Within r2SCAN meta-GGA, interstitial hydrogen near the interface between amorphous SiO₂ and amorphous InGaZnO₄ in model 2 (4.0 Å inside a-SiO₂ from interface 2, coordinated by 1 O (q = +1) or 1 Si (q = -1)) (remark: one site in one model; shallow levels aren't counted; its depth differs with its charge) is found to have a stable charge across the gap of amorphous InGaZnO4 of 1 e.